First-principles data

r2SCAN predicts that TlRuO4 (space group P2_1/c) has a formation energy of -0.91 eV per atom. r2SCAN predicts that the Mn3Pd(001) surface (space group P-4m2) has a surface energy of 1.76 J/m².